HSE06 on r²SCAN geometries predicts that an O atom (bonded to 1 Ga and 2 Zn at 1.81 to 1.95 Å) in amorphous gallium-zinc oxide (1:2 Ga:Zn) (no defects, quench #3) (remark: such values missed their lab check; a learned potential made the glass) has a NQCC C_Q for ¹⁷O of 5.61 MHz.

DFT (r2SCAN) predicts that V at the coincidence interface of Cu(111) with bcc Ta(110) (one solute atom per 0.78 nm², matched at 14:10 surface cells, rotated by 10.2°, Ta strained by 3.1% and -2.7%) (remark: not checked against measurements; an idealized interface, with no sites tried inside the Ta; the conductor would break within itself first) has a ΔE_seg^s, bulk Cu substitutional site → Cu fracture surface (negative if segregation is favored) of 0.00 eV.

DFT (r2SCAN) predicts that an O atom (neighbours Ga at 1.86 Å (which has 4 O), Ga at 2.00 Å (5 O), Ga at 2.05 Å (5 O), In at 2.42 Å (6 O); 2.88 Å from the defect) at interstitial H (charge -1; as H on metal; nearest metals Ga at 1.9 Å, In at 1.9 Å, Ga at 3.0 Å, Ga at 3.2 Å and Ga at 3.5 Å) in amorphous indium-gallium oxide (1:5 In:Ga) (remark: such values missed their lab check; a learned potential made the glass; usually not the lowest form at this charge) has a NQCC C_Q for ¹⁷O of 2.78 MHz and an EFG asymmetry parameter η of 0.64.

harmonic transition-state theory on rev-vdW-DF2 predicts that the reaction SiH2Cl2* → SiH2Cl* + Cl* on Si-terminated PtSi(011) (axes b < a < c) precovered with 5.1 F per nm² (1.58 nm² cell) (remark: this method missed its lab check on clean surfaces' barriers; the surface itself rearranges; the layer rearranges into a higher form than its reference, and a lower one may exist) has a log10 of the reverse rate coefficient in s⁻¹ per surface site at 300 °C, for unit coverages of the reacting species of 4.5.

rev-vdW-DF2 gives Al(hfac)Cl2 adsorbed on Al/Cu-terminated η2-CuAl(001) (axes b < c < a) (hfac: hexafluoroacetylacetonate) (remark: this method missed its lab check on binding energies) a Gibbs adsorption energy within the harmonic approximation at 200 °C and 10 Pa of -1.66 eV, a Gibbs adsorption energy within the harmonic approximation at 300 °C and 10 Pa of -1.35 eV and a Gibbs adsorption energy within the harmonic approximation at 400 °C and 10 Pa of -1.05 eV.

transition-state theory on r²SCAN+rVV10 gives the reaction SiH3* + H* → SiH4(g) (recombinative desorption) at an adatom and the nearest rest atom (N-SiH3 and Al-H) on otherwise H-covered AlN(0001)-2×2 with N adatoms (1.00 nm² cell) (remark: this method missed its lab check on barriers; the products lie above the transition state) a common logarithm of the reaction rate constant over the barrier (s⁻¹) at T = 1100 °C of 1.8, a common logarithm of the reaction rate constant over the barrier (s⁻¹) at T = 1350 °C of 3.4 and a common logarithm of the reaction rate constant over the barrier (s⁻¹) at T = 1600 °C of 4.6.

DFT (r2SCAN) gives gallium incorporated on the silicon sublattice (Ga_Si) in zirconium disilicide [Cmcm, orthorhombic] (energetically preferred site among the inequivalent ones) a Bader charge on Ga of -0.29 e, a local magnetic moment on Ga of 0 μ_B, a V_rel of 1.6 Å^3, a shortest Ga-Si interatomic distance of 2.62 Å and a shortest Ga-Zr interatomic distance of 2.86 Å.

rev-vdW-DF2//r²SCAN+rVV10 predicts that the reaction 1/2 N2(g) → N(surface) on initially bare CoSi2(111), ending in a Si-Co-Si trilayer, after adsorbing 3.6 N per nm² (1.10 nm² cell) (remark: not checked against measurements; a rebuilt layer, which a real surface needn't reach; this coverage is unstable against its neighbours, or a lower structure was missed) has a ΔEr averaged over coverage from 0 to this value of -0.30 eV and an interval-averaged reaction energy (coverage from 0.9/nm² to the current coverage) of -0.38 eV.

DFT (r2SCAN) gives a substitutional nickel dopant (Ni_Hf) in hafnium metal [P63/mmc, hexagonal] (remark: not checked against measurements) a solution energy of Ni relative to bulk Ni of 0.70 eV.

ωB97M-V//r²SCAN+rVV10 gives the reaction B(C2H5)3(g) + NH2* → NH(B(C2H5)2)* + C2H6(g) (exchange with a surface group; the two bonds swap partners) at a surface Ga atom on otherwise clean GaN(10-10) (a neighbouring N bears H, 1.32 nm² cell) (remark: not checked against measurements) a forward barrier from an intermediate state of 1.35 eV, a transition state energy with respect to the isolated reactants of -0.79 eV and an energy barrier of the reverse surface reaction, from adsorbed products of 1.38 eV.

hybrid DFT (HSE06) gives iodine incorporated on the selenium sublattice (I_Se) in ordered Mg0.125Zn0.875Se [F-43m, cubic] (ordered-alloy host, Wyckoff position 16e, coordinated by 4 Zn atoms (mean bond length 2.47 Å), elemental reservoirs) (remark: not checked against measurements) a ΔHf (EF = E_VBM + Eg/2) of 0.75 eV, a q minimizing the formation energy E_f(q) at EF = Eg/2 above the VBM of 1 e and a defect formation energy of the +1 charge state for EF at the valence band edge of -0.50 eV.

DFT (PBEsol) predicts that ferroelectric orthorhombic HfO2 (space group Pca21) with 1.56% of the anion sites occupied by S (tetragonal-phase-mediated homogeneous ferroelectric switching, Hf32O63S supercell, zero external stress) (remark: not checked against measurements; the tetragonal structure is no minimum here, so the path may pass by others) has a ferroelectric switching barrier of 94.2 meV per formula unit, an energy difference between the reversed and initial states at fixed dopant positions of 0.1 meV per formula unit and a half of the polarisation reversal 2P_s along the c-axis of 56.3 μC cm⁻².

DD-RSH-CAM predicts that arsenic at an interstitial site (As_i) in zirconium oxide [Pca21, orthorhombic] (remark: the guest may have taken a host atom's site; this charge state isn't settled) has a shortest As–Zr bond length, q = -5 of 2.49 Å.

r²SCAN molecular dynamics predicts that the recoil ejection of SiHF from the surface of (110) face of silicon with every top atom singly terminated by hydrogen and a subsequent HF loading of 0.8 nm⁻² (recoil: 6.557 eV to whole SiHF, direction: outward normal, Si-Si bonds to surface: 2, depth of group's Si below highest atom: 1.45 Å, cell: 1.25 nm², temperature: 0 K, one trajectory) has a SiHF kinetic energy perpendicular to the surface at 10.3 fs of 5.78 eV, a SiHF kinetic energy perpendicular to the surface at 22.3 fs of 4.04 eV, a SiHF kinetic energy perpendicular to the surface at 35.8 fs of 2.36 eV, a SiHF kinetic energy perpendicular to the surface at 55.3 fs of 0.99 eV and a SiHF kinetic energy perpendicular to the surface at 86.8 fs of 0.41 eV.

ωB97M-V/SMD//B3LYP-D4 predicts that the intermediate in the aqueous oxidation of the Ga-As bond of Ga(OH)2(H2O)-AsH2 (a cluster model of GaAs) by H2O2 with H3O⁺ (3 further explicit waters, etchant at 1 mol/L, its parts already together, multistep oxidation; at this point: with the bond whole and a new group other than water on the metal) has a Ga-As Wiberg bond order (bond to the leaving group) of 1.02, an IAO net charge q(Ga) of the central atom of 1.07 e and a net atomic charge of the leaving As from IAO population analysis of -0.07 e.

RPBE on rescaled r²SCAN geometries predicts that a free-standing (0001) slab, 0.46 nm thick, of titanium [P63/mmc, hexagonal] (2-layer slab at 300 K, current in the [11-20] direction) (remark: not checked against measurements) has a ballistic conductance divided by width (Gb/W) of 3.04 G₀/nm, a specific ballistic conductance Gb/A of 0.503 ×10¹⁵ S/m², a ballistic conductance per area normalized to the bulk value of 0.811, a σ/σ_bulk (same constant τ) of 0.654 and a ballistic conductance fraction max(G↑, G↓)/(G↑ + G↓) of 50 %.